Compound  Space group  Functional  Lattice parameter a [angstrom]  Cell parameter along the c axis [angstrom]
NaNiNbO4  P4_322, #95  PBE+U  6.343  8.732